Calculations on PtAgF₄ (space group Fmmm) with rMS-RPBEl yield a near-Fermi-level density of states (DOS, window half-width ≈ 0.4 eV) of 1.025 states/eV per atom.
Calculations on lead at the indium position (Pb(In)) in Mg₇In₂Ga₂ (space group C2/m) (1 in 6) with GGA-PBEsol yield a near-Fermi-level density of states (DOS, window half-width ≈ 0.4 eV) of 0.369 states/eV per atom.